DFT results

Formula & Symmetry & Functional & Calculated band gap [eV] \\
\hline
ZnHg$_{2}$S$_{3}$ & P3m1, no. 156 & LDA & 0.00 \\